First-principles data

According to r²SCAN with a full core hole, an O atom (of a hydroxyl; neighbours Zn at 1.98 Å (which has 4 O), In at 2.17 Å (6 O), Zn at 2.19 Å (5 O); H at 1.013 Å; 1.01 Å from the defect) at interstitial H (charge +1; as a hydroxyl; nearest metals Zn at 2.4 Å, Zn at 2.5 Å, In at 2.5 Å, Ga at 2.7 Å and In at 2.7 Å) in amorphous mixed oxide of indium, gallium and zinc in the atomic proportions 2:1:3 (broadening of 1 eV, energy axis shifted so the ZnO peak matches experiment) (remark: such values missed their lab check; a learned potential made the glass; includes a lasting rearrangement of the glass) has an onset of the O K-edge absorption (where the cross-section reaches 0.25 Mb) of 533.21 eV, a centroid of the O K-edge absorption (over 528 to 548 eV) of 539.70 eV, a peak energy of the O K-edge absorption (1st of 3 peaks) of 534.7 eV, a peak energy of the O K-edge absorption (2nd of 3 peaks) of 537.7 eV and a peak energy of the O K-edge absorption (3rd of 3 peaks) of 540.6 eV.